First-principles data

RPBE predicts that boundary diffusion of O along the commensurate (coincidence) Ir(111)/3C-SiC(111) interface, Si termination (4:3 coincidence cell, rotation angle 30°, SiC strained by 1.9% and 1.9%) (remark: the same calculation in r2SCAN missed its lab check; an idealized interface) has an activation energy for diffusion along [-101] (including any defect formation energy) of 1.82 eV, an activation energy for diffusion along [1-21] (including any defect formation energy) of 1.82 eV, an activation energy in the easiest direction minus the bulk value of -0.81 eV and an Ea,gb(min) − Ea,bulk + ΔE_seg of -3.19 eV.

DFT (r2SCAN) gives W diffusion along the (20-21)[1-210] symmetric tilt grain boundary in hcp Ru (remark: this method missed its lab check) an activation energy for diffusion along [1-210] (including any defect formation energy) of 3.16 eV, an activation energy for diffusion along [10-1-4] (including any defect formation energy) of 4.39 eV, an activation energy in the easiest direction minus the bulk value of -2.11 eV and an Ea,gb(min) − Ea,bulk + ΔE_seg of -2.31 eV.